Simulation summary

| Compound | Theory | Remark | ΔE of reaction with adsorbates at infinite separation [eV] |
|---|---|---|---|
| surface reaction C6H6(ads) → cyclo[CCHCHCHCHCH](ads) + H(ads) on Ru(10-15) | rev-vdW-DF2 | not checked against measurements | -0.25 |